DFT results

PBEsol gives the point defect Se_N in Zr2Hf2CN (space group Cmmm) (1 in every 4 substituted) a DOS near EF (about ±0.4 eV) of 0.518 states/eV per atom.

PBEsol gives Si substituting for Al (12-fold site) in Au7Al5 (space group C2/m) (1 in 15) a DOS near EF (about ±0.4 eV) of 0.263 states/eV per atom.

SOGGA predicts that AlMo4Nb2Ti (space group R-3m) has a DOS near EF (about ±0.4 eV) of 0.959 states/eV per atom.

GAM gives AgCu4Al3 (space group P3m1) a DOS near EF (about ±0.4 eV) of 0.285 states/eV per atom.